Simulation summary

compound & symmetry & theory & mean interatomic distance between phosphorus and its 2 nearest neighbouring atoms [Å] \\
\hline
Cs4Au2SbP & Amm2 & r²SCAN & 2.378 \\
Ba3In2P4 & C2/c & r²SCAN & 2.611 \\